{"formula": "(001) surface of monoclinic ZrO2, hydroxylated with 7.5 bridging OH per nm²", "case": "reaction O-AlMeCl* + H2O → O-AlCl(OH)* + CH4 (co-reactant's ligand exchange; following O-H* + AlMe2Cl → O-AlMeCl* + CH4; the grafted Al is bonded to two O and one OH of the surface), slab area 1.07 nm² per cell", "xc": "transition-state theory on rev-vdW-DF2//r²SCAN+rVV10", "remark": "r2SCAN+rVV10 missed its lab check on barriers; a higher saddle may lie on the way; the barrier may be largely the molecule's release from another site", "log10 of the rate constant of crossing the barrier in s⁻¹ (from the adsorbed state, 400 °C)": 5.7}
{"formula": "otherwise H-covered Si(001)-2×1, with its top layer of Ge", "case": "reaction GeH2C4H9* → GeH3* + CH2C(CH3)2(g) (β-hydride elimination; the group's β H atom goes to the Ge atom that bore the alkyl) at the two atoms of one dimer (Ge-GeH2C4H9 and Ge-H), slab area 2.36 nm² per cell", "xc": "transition-state theory on HSE06-D3(BJ)//r²SCAN+rVV10", "remark": "not checked against measurements", "log10 of the rate constant of crossing the barrier in s⁻¹ (400 °C)": -11.1, "log10 of the rate constant of crossing the barrier in s⁻¹ (600 °C)": -5.5, "log10 of the rate constant of crossing the barrier in s⁻¹ (800 °C)": -1.9, "log10 of the rate constant of crossing the barrier in s⁻¹ (1000 °C)": 0.6}